Simulation summary

nickel indium tin antimonide (Ni2In2SnSb) (space group P-4m2) | HISS | calculated band-gap energy 0.00 eV
HfTaIn4 (space group P4/mmm) | BEEF-vdW | calculated band-gap energy 0.00 eV